First-principles data

r2SCAN meta-GGA predicts that an O atom (bonded to 1 Ga and 3 Zn; 3.00 Å from the defect) at interstitial H (charge -1; as a hydroxyl; nearest metals Zn at 2.5 Å, In at 2.6 Å, Zn at 2.6 Å, Zn at 2.9 Å and Zn at 3.0 Å) in non-crystalline In–Ga–Zn oxide with [In]:[Ga]:[Zn] = 1:1:2 (remark: such values missed their lab check; a learned potential made the glass; it may ionize in a larger cell; metals trap two of the electrons, and in HSE06 such forms are almost never as stable as charge +1; includes a lasting rearrangement of the glass) has a quadrupole coupling C_Q of ¹⁷O of -1.01 MHz and a field-gradient asymmetry η of 0.74.

HSE06 hybrid DFT predicts that a nearest-neighbor $\mathrm{Al_{Si}}$–$\mathrm{F_{O}}$ pair in alpha-quartz SiO$_{2}$ [P3$_{2}$21, No. 154] (charge +1, spin 1/2, about C1 symmetry, nucleus: O with 1 Si at 1.63 Å and 1 Al at 1.70 Å, 2.62 Å from the atom with the most spin) (remark: HSE06, which gave the structure, may spread the hole too far) has an isotropic ¹⁷O hyperfine coupling a of -21.5 MHz, an axial ¹⁷O hyperfine coupling b (A∥ = a + 2b) of -54.8 MHz, a quadrupole coupling eQVzz/h of ¹⁷O of 6.15 MHz, a field-gradient asymmetry η of 0.50, a net spin on the atom (in its Voronoi cell) of 0.338 electrons and a net s spin on the atom (in its PAW sphere) of 0.005 electrons.

ωB97M(2)//PBE0-D3(BJ) predicts that the gas-phase reaction ZrCl3(NiPr2) → ZrCl3 + NiPr2 (remark: not checked against measurements) has a bond dissociation enthalpy at 298 K of 391.2 kJ/mol.

r²SCAN+rVV10//rev-vdW-DF2 predicts that the elementary step CH$_{2}$CNHCH$_{2}$* → CH$_{2}$CNHCH* + H* at the Co/Si-terminated (100) surface of CoSi (remark: the same calculation in rev-vdW-DF2 missed its lab check; the slab's lower magnetic state isn't used) has an activation barrier from the adsorbed reactant of 0.36 eV.